Calculated properties

When RuBiAsO (space group No. 129) is calculated with HSE, the calculated band gap with spin-orbit coupling is 0.00 eV.

When K4ZnU3N8 (space group R-3m) is calculated with HSE, the calculated band gap with spin-orbit coupling is 2.14 eV.

When Ba4Ag3Au (space group No. 25) is calculated with r²SCAN, the calculated band gap with spin-orbit coupling is 0.00 eV.

When Rh14IrPt (space group No. 38) is calculated with r²SCAN, the calculated band gap with spin-orbit coupling is 0.00 eV.

When W2O5 (space group P2/m) is calculated with r2SCAN+U, the calculated band gap with spin-orbit coupling is 0.00 eV.

When Fe4Ni15Ir (space group No. 123) is calculated with r²SCAN, the calculated band gap with spin-orbit coupling is 0.00 eV.

We ran HSE on Au6SiBi2 (space group No. 225) and found that its calculated band gap with spin-orbit coupling is 0.00 eV.

When La6Ir2C (space group No. 14) is calculated with r²SCAN, the calculated band gap with spin-orbit coupling is 0.00 eV.

When ordered Hf0.5Zr0.5Ni5 (space group No. 47) is calculated with r²SCAN, the calculated band gap with spin-orbit coupling is 0.00 eV.

We ran r²SCAN on CaAuGaAl (space group No. 38) and found that its calculated band gap with spin-orbit coupling is 0.00 eV.

We ran HSE on Ba2AuAs2 (space group C2/m) and found that its calculated band gap with spin-orbit coupling is 0.00 eV.

When CeSn2S4 (space group No. 63) is calculated with r²SCAN, the calculated band gap with spin-orbit coupling is 0.00 eV.

We ran r²SCAN on CaPtAs (space group No. 109) and found that its calculated band gap with spin-orbit coupling is 0.00 eV.

When Co6Ni3Ir (space group No. 11) is calculated with r²SCAN, the calculated band gap with spin-orbit coupling is 0.00 eV.

We ran HSE on Cs4CaGe3Br12 (space group No. 229) and found that its calculated band gap with spin-orbit coupling is 2.01 eV.

When NiMnTe2 (space group P21/c) is calculated with r2SCAN+rVV10, the calculated band gap with spin-orbit coupling is 0.00 eV.

When La3CuAu (space group Cmcm) is calculated with r²SCAN, the calculated band gap with spin-orbit coupling is 0.00 eV.

When Mg5NbIr6 (space group Immm) is calculated with r²SCAN, the calculated band gap with spin-orbit coupling is 0.00 eV.

We ran HSE on AgBiO3 (space group No. 148) and found that its calculated band gap with spin-orbit coupling is 0.00 eV. Experiment gives AgBiO3 (R-3) an optical gap of 0.87 eV (diffuse reflectance).

When Sr2Au3InGa4 (space group No. 115) is calculated with r²SCAN, the calculated band gap with spin-orbit coupling is 0.00 eV.

When SrAg3Au9 (space group C2/m) is calculated with r²SCAN, the calculated band gap with spin-orbit coupling is 0.00 eV.

When Hf2Zr4In3N3 (space group C2/c) is calculated with r²SCAN, the calculated band gap with spin-orbit coupling is 0.00 eV.

We ran HSE on ScAuSi (space group No. 187) and found that its calculated band gap with spin-orbit coupling is 0.00 eV.

We ran r²SCAN on CaNiSn (space group P4/nmm) and found that its calculated band gap with spin-orbit coupling is 0.00 eV.